DFT results

With HSE06+SOC, we obtain for free carriers (electrons) in monoclinic Cu2ZnSiSe2S2 (No. 5) a S (600 K, doping 1e+18 cm⁻³) of -381 uV/K, a S (600 K, doping 1e+19 cm⁻³) of -195 uV/K and a S (600 K, doping 1e+20 cm⁻³) of -90 uV/K.
Calculations on free carriers (electrons) in orthorhombic AgB3O5 (No. 33) with r2SCAN+SOC yield a S (600 K, doping 1e+18 cm⁻³) of -575 uV/K, a S (600 K, doping 1e+19 cm⁻³) of -378 uV/K, a S (600 K, doping 1e+20 cm⁻³) of -191 uV/K and a S (600 K, doping 1e+21 cm⁻³) of -61 uV/K.
Calculations on holes in the valence band of orthorhombic InAl2N3 (No. 36) with r2SCAN+SOC yield a S (600 K, doping 1e+18 cm⁻³) of 794 uV/K, a S (600 K, doping 1e+19 cm⁻³) of 596 uV/K, a S (600 K, doping 1e+20 cm⁻³) of 402 uV/K and a S (600 K, doping 1e+21 cm⁻³) of 221 uV/K.
With HSE06+SOC, we obtain for electrons in BPSe4 (I-4) a S (600 K, doping 1e+18 cm⁻³) of -582 uV/K, a S (600 K, doping 1e+19 cm⁻³) of -385 uV/K, a S (600 K, doping 1e+20 cm⁻³) of -194 uV/K and a S (600 K, doping 1e+21 cm⁻³) of -53 uV/K.
With HSE06+SOC, we obtain for free carriers (electrons) in palmierite-type Sr3(PO4)2 a S (600 K, doping 1e+18 cm⁻³) of -494 uV/K, a S (600 K, doping 1e+19 cm⁻³) of -301 uV/K, a S (600 K, doping 1e+20 cm⁻³) of -146 uV/K and a S (600 K, doping 1e+21 cm⁻³) of -84 uV/K.
Calculations on holes in the valence band of B20 RuGe (No. 198) with HSE06+SOC yield a S (600 K, doping 1e+18 cm⁻³) of 95 uV/K, a S (600 K, doping 1e+19 cm⁻³) of 342 uV/K, a S (600 K, doping 1e+20 cm⁻³) of 336 uV/K and a S (600 K, doping 1e+21 cm⁻³) of 152 uV/K.
Calculations on holes in RuC4O4 (Ibam) with r2SCAN+SOC yield a S (600 K, doping 1e+18 cm⁻³) of 734 uV/K, a S (600 K, doping 1e+19 cm⁻³) of 535 uV/K, a S (600 K, doping 1e+20 cm⁻³) of 337 uV/K and a S (600 K, doping 1e+21 cm⁻³) of 138 uV/K.
With HSE06+SOC, we obtain for free carriers (electrons) in monoclinic ScGa7N8 (No. 8) a S (600 K, doping 1e+18 cm⁻³) of -390 uV/K, a S (600 K, doping 1e+19 cm⁻³) of -201 uV/K and a S (600 K, doping 1e+20 cm⁻³) of -65 uV/K.